r2SCAN predicts that AlNaGe$_{3}$O$_{8}$ (Cm, no. 8) has a cell volume per atom of 10.2 A^3/atom.
r2SCAN predicts that the (001) surface plane of actinium palladium boride (AcPd$_{2}$B) (Cmcm, no. 63) has a specific surface energy of 0.98 J m-2.
r2SCAN+rVV10 predicts that Mg(OH)Br (Pnma) has a magnetic moment per atom of 0.00 μB/atom.
drift-diffusion with the PBEsol/HSE06 barrier predicts that the TaC gate on 2.1 nm HfO$_{2}$ with a 0.5 nm SiO$_{2}$ interfacial layer, 3 N in the oxygen plane and 3 Ru in the plane of contact has a transistor threshold voltage V$_{TH}$ of 0.276 V.
VASP (PBEsol) gives diamond (C), doped with 10^19.05 cm⁻³ Be, grown at 1700 °C (remark: an upper limit) a log10 of the compensating charge density in e/cm³ of 12.
band alignment in G0W0 (on r2SCAN's bands) gives the (011) surface of InVO4 (Cmcm) an ionization energy (G0W0) of 9.30 eV and an E$_{vac}$ − E$_{CBM}$ (G0W0, most stable face) of 3.96 eV.
r2SCAN+rVV10 predicts that the (11$\bar{2}$0) surface plane of GaCaGeH (P3m1, no. 156) has a specific surface energy of 1.02 J m-2.
r2SCAN predicts that the (103) surface of La2O2Te (I4/mmm) has a valence band maximum below the vacuum level of 3.63 eV.